DFT (PBEsol) predicts that K3Lu3SeS5 (space group P31m, No. 157) has a volume of 24.8 Å^3/atom.
DFT (PBEsol) predicts that Li2AgBiF6 (space group R3, No. 146) has a volume of 12.0 Å^3/atom.
HSEsol gives SiSn (space group C2/c, No. 15) a volume of 26.1 Å^3/atom.
hybrid DFT (HSE06) gives K2PbHfTe4 (space group P2/m, No. 10) a volume of 35.4 Å^3/atom.
hybrid DFT (HSE06) gives Ga3N2As (space group P3m1, No. 156) a volume of 14.7 Å^3/atom.
MACE-MPA-0+D3(BJ) (machine-learned potential) predicts that Na2AcLuTe4 (space group P2/m, No. 10) has a volume of 31.6 Å^3/atom.
DFT (PBEsol) predicts that CoPt2Pd (space group P-1, No. 2) has a volume of 14.0 Å^3/atom.
DFT (PBEsol) predicts that antiferroelectric KCN has a volume of 22.2 Å^3/atom.